First-principles data

r2SCAN run on rhombohedral strontium bismuth aluminum oxide (Sr6Bi2Al12O27) (space group R3) finished: dE_g/dP = 20.3 meV/GPa, calculated hydrostatic deformation potential of the gap (dE_g/dlnV) = -1.82 eV, calculated V(∂Eg^dir/∂V) = -1.75 eV, bulk modulus = 89.8 GPa
r²SCAN+rVV10 run on monoclinic KF·4H2O (space group P2_1/c) finished: dE_g/dP = 57.2 meV/GPa, calculated hydrostatic deformation potential of the gap (dE_g/dlnV) = -1.28 eV, calculated V(∂Eg^dir/∂V) = -0.86 eV, bulk modulus = 22.4 GPa